Calculated properties

Within our DFT code (r2SCAN), NV⁻ in diamond with cap Ge at (+2, +2, +2)% strain is found to have a zero-phonon line of 1.666 eV, a Huang-Rhys factor S of 2.31 and a Stark dipole along z of 2.00 D.

C-doped h-BN under an applied strain of (+1, +1)% with dopants on B sites (0,0), (0,1), (1,1), (1,2) and N sites (0,0), (0,1), (1,1), (1,2) was studied in ΔSCF with r2SCAN (spin-purified singlet), where its zero-phonon line equals 1.816 eV.

OV (q = 0) in zinc-blende SiC with Ge in three cap positions and strain components (+2%, +2%, −1%) was studied in VASP (PBE, k-mesh), where its zero-phonon line equals 0.8661 eV, its Huang-Rhys factor S equals 0.845 and its Stark dipole along z equals -0.819 D.